DFT results

SevenNet-0 (machine-learned potential) predicts that GeBiSbSe₄ (space group No. 119) has a volume of 27.7 Å³/atom. PET-OMat-S+D3(BJ) (machine-learned potential) predicts that BiSbTe3 (space group R3m) (at 1.5 GPa) has a volume of 31.6 Å³/atom. r²SCAN predicts that Cu₂ZnSnSe₄ (space group No. 121) (-0.8% uniaxial strain along [100]) has an energy relative to the unstrained cell of 0.215 meV/atom and a uniaxial stress, positive in tension of -0.346 GPa. GGA-PBE gives ordered Mg₀.₃₇₅Hg₀.₆₂₅O (space group No. 6) a formation energy of -1.06 eV/atom.